DFT results

- Sc<sub>6</sub>SnGeS<sub>4</sub> (C2/m): GGA-PBEsol density of states within about 0.4 eV of the Fermi level 0.568 states/eV per atom, energy of mixing from Sc3GeS2 and Sc3SnS2 in the P-3m1 structure 28.93 meV/atom
- ZrAg2In (Fm-3m): LDA density of states within about 0.4 eV of the Fermi level 0.402 states/eV per atom
- MAX-phase Ti<sub>2</sub>GaC, F at the C position, sublattice concentration 1/8: LDA density of states within about 0.4 eV of the Fermi level 0.431 states/eV per atom
- manganese diboride (P6/mmm): r²SCAN (remark: not the ground state) density of states within about 0.4 eV of the Fermi level 0.405 states/eV per atom, spin polarisation near the Fermi level 42.46 %, largest spin moment on one atom 2.892 μB [measured: ordered moment = 2.6 μB (for Mn, 77 K)]
- YRhSb (F-43m), La at the Y position, sublattice concentration 1/8: vdW-DF2 density of states within about 0.4 eV of the Fermi level 0.960 states/eV per atom
- URhGa<sub>5</sub> (P4/mmm), Ta at the U position, sublattice concentration 1/4: r²SCAN density of states within about 0.4 eV of the Fermi level 0.443 states/eV per atom, spin polarisation near the Fermi level 15.12 %, net spin moment of the cell 6.745 μB, largest spin moment on one atom 2.154 μB
- Zn25Cd2 (Cm), far pair: r²SCAN (remark: doubtful: the cells may differ in a second way, such as a distortion that only some of them made, so their differences needn't come from the stated change) density of states within about 0.4 eV of the Fermi level 0.205 states/eV per atom, interaction energy of the pair (negative for attraction) -0.050 eV
- In<sub>3</sub>AsS<sub>2</sub> (Immm), neutral H at an interstitial site, 30-atom simulation cell: optPBE-vdW density of states within about 0.4 eV of the Fermi level 0.257 states/eV per atom
- MgLaAgSi<sub>2</sub> (I-4m2), neutral Ag monovacancy, 25-atom simulation cell: GGA-PBEsol density of states within about 0.4 eV of the Fermi level 0.405 states/eV per atom
- LaCuNiGe<sub>2</sub> (Cmme): LDA density of states within about 0.4 eV of the Fermi level 0.459 states/eV per atom
- Y<sub>3</sub>GeTe<sub>2</sub> (P-3m1), neutral H at an interstitial site, 24-atom simulation cell: HSE12 density of states within about 0.4 eV of the Fermi level 0.251 states/eV per atom
- LiIrBi2O6 (R3): r2SCAN+rVV10+SOC density of states within about 0.4 eV of the Fermi level 0.369 states/eV per atom
- PdPtNi<sub>3</sub>GeSi<sub>3</sub> (Pm): WC density of states within about 0.4 eV of the Fermi level 0.360 states/eV per atom
- Ta2Rh3 (Fdd2), neutral Rh vacancy (site 1 of 2), 30-atom cell: r²SCAN density of states within about 0.4 eV of the Fermi level 0.640 states/eV per atom
- PdAl<sub>2</sub> (Pnma), Ag at the Pd position, sublattice concentration 1/8: HSE density of states within about 0.4 eV of the Fermi level 0.196 states/eV per atom
- MoIr<sub>2</sub>Al (P4/mmm): r²SCAN density of states within about 0.4 eV of the Fermi level 0.346 states/eV per atom